GGA-PBEsol gives Ni2Ir3 in C2/m, no. 12 a mean density of states in a window of roughly ±0.2 eV centred on EF of 1.112 states/eV per atom, a polycrystalline shear modulus in the Voigt-Reuss-Hill approximation of 165.0 GPa, an E_Hill of 423.7 GPa, a Hill-averaged Poisson ratio of 0.284, a longitudinal sound velocity vl (polycrystalline) of 5.481 km s⁻¹ and a S-wave velocity of the polycrystalline material of 3.011 km s⁻¹. r²SCAN gives CuPdV3 in I4mm, no. 107 a mean density of states in a window of roughly ±0.2 eV centred on EF of 0.829 states/eV per atom, a direction-averaged ωp of 3.590 eV, an ωp (basal plane) of 3.991 eV, a Drude plasma energy ħω_p along the c axis of 2.609 eV, a ⟨ρλ⟩ (orientational average) of 12.53 10⁻¹⁶ Ω m² and a basal-plane resistivity scaling figure of merit (ρ0λ) of 9.819 10⁻¹⁶ Ω m². r²SCAN gives NiPtGeSi in Pmm2, no. 25 (at 5 GPa) a mean density of states in a window of roughly ±0.2 eV centred on EF of 0.217 states/eV per atom and a Fermi-surface average of vF of 6.666 10⁵ m/s. GGA-PBEsol gives Al3PdHf2 in R-3m, no. 166 (lattice fixed to that of Hf2NiAl3) a mean density of states in a window of roughly ±0.2 eV centred on EF of 0.881 states/eV per atom, a direction-averaged ωp of 3.609 eV, an ωp (basal plane) of 3.334 eV, a Drude plasma energy ħω_p along the c axis of 4.105 eV, a ⟨ρλ⟩ (orientational average) of 15.11 10⁻¹⁶ Ω m² and a basal-plane resistivity scaling figure of merit (ρ0λ) of 18.66 10⁻¹⁶ Ω m².